crystal  symmetry  method  remark  result
IrCaN  P42/mmc, No. 131  r2SCAN  -  density of states within about 0.2 eV of the Fermi energy 0.389 states/eV per atom
AlIn2BAs4  Amm2, No. 38  MACE-MPA-0+D3(BJ) (machine-learned potential)  without LO-TO splitting  highest optical phonon frequency at Γ 401 cm-1